According to rev-vdW-DF2, atomic Ru adsorbed on Ru(0001) precovered with 7.9 SiF per nm² (periodic surface cell of 1.02 square nanometres) (remark: this method missed its lab check on clean surfaces; the layer has a lower arrangement that the search missed; the search may have missed a lower arrangement of the layer) has a ΔE_form vs. Ru(s) of 0.83 eV and a ΔE_ads relative to the clean surface (positive = weaker adsorption) of -0.51 eV.